First-principles data

r2SCAN molecular dynamics gives the recoil ejection of AlCl from the surface of initially bare Al(111), then modified (added Cl: 10.9 per nm²) (kick along the outward normal to the group fragment of 1 Al and 1 Cl as a whole with ligands that it shared with its neighbours, which has 7 Al-Al and 1 Cl-Al bonds to the surface and whose Al lies 5.66 Å below the highest atom, 0.83 nm² cell at 0 K, one trajectory after a recoil of 3.125 eV) a force pulling the fragment of 1 Al and 1 Cl back (at 17.06 fs) of 1.29 eV/Å, a force pulling the fragment of 1 Al and 1 Cl back (at 36.17 fs) of 1.00 eV/Å, a force pulling the fragment of 1 Al and 1 Cl back (at 57.13 fs) of 0.80 eV/Å, a force pulling the fragment of 1 Al and 1 Cl back (at 81.34 fs) of 0.80 eV/Å, a force pulling the fragment of 1 Al and 1 Cl back (at 111.74 fs) of 0.76 eV/Å and a force pulling the fragment of 1 Al and 1 Cl back (at 145.71 fs) of 0.57 eV/Å.